DFT results

According to optB86b-vdW on r²SCAN geometries, Ga in solid solution in orthorhombic TiSi2 (titanium silicide) (Fddd, no. 70) (Δμi ≤ 0 and vacancy E_f ≥ 0 as the only bounds on the rich limits, no limits from other compounds) (remark: not checked against measurements) has an equilibrium interstitial diffusion activation energy Q in the Ti-rich limit, measured from its lowest-energy site of 3.50 eV and an equilibrium interstitial diffusion activation energy Q in the Si-rich limit, measured from its lowest-energy site of 2.67 eV.
According to optB86b-vdW on r²SCAN geometries, Ru in solid solution in orthorhombic MoN (molybdenum nitride) (Pnma, no. 62) (Δμi ≤ 0 and vacancy E_f ≥ 0 as the only bounds on the rich limits, no limits from other compounds) (remark: not checked against measurements; the perfect host can distort, which makes this less sure; this route is in doubt) has an equilibrium interstitial diffusion activation energy Q in the Mo-rich limit, measured from its lowest-energy site of 7.70 eV and an equilibrium interstitial diffusion activation energy Q in the N-rich limit, measured from its lowest-energy site of 8.77 eV.
At the PBEsol on r²SCAN geometries level, Ta in solid solution in cubic CoSi2 (cobalt silicide) (Fm-3m, no. 225) (Δμi ≤ 0 and vacancy E_f ≥ 0 as the only bounds on the rich limits, no limits from other compounds) (remark: not checked against measurements) shows an equilibrium interstitial diffusion activation energy Q in the Co-rich limit, measured from its lowest-energy site of 3.23 eV and an equilibrium interstitial diffusion activation energy Q in the Si-rich limit, measured from its lowest-energy site of 2.85 eV.
At the RPBE on r²SCAN geometries level, Zn in solid solution in hexagonal TaSi2 (tantalum silicide) (P6222, no. 180) (Δμi ≤ 0 and vacancy E_f ≥ 0 as the only bounds on the rich limits, no limits from other compounds) (remark: not checked against measurements) shows an equilibrium interstitial diffusion activation energy Q in the Ta-rich limit, measured from its lowest-energy site of 4.71 eV and an equilibrium interstitial diffusion activation energy Q in the Si-rich limit, measured from its lowest-energy site of 4.04 eV.
At the r2SCAN meta-GGA level, Fe in solid solution in orthorhombic NiSi (nickel silicide) (Pnma, no. 62) (Δμi ≤ 0 and vacancy E_f ≥ 0 as the only bounds on the rich limits, no limits from other compounds) (remark: not checked against measurements) shows an equilibrium interstitial diffusion activation energy Q in the Ni-rich limit, measured from its lowest-energy site of 3.09 eV and an equilibrium interstitial diffusion activation energy Q in the Si-rich limit, measured from its lowest-energy site of 4.04 eV.
According to RPBE on r²SCAN geometries, dissolved Al in MoP (P-6m2) (rich limits set by the pure elements or spontaneous vacancies, ignoring other compounds) (remark: not checked against measurements) has an equilibrium interstitial diffusion activation energy Q in the Mo-rich limit, measured from its lowest-energy site of 5.43 eV and an equilibrium interstitial diffusion activation energy Q in the P-rich limit, measured from its lowest-energy site of 4.78 eV.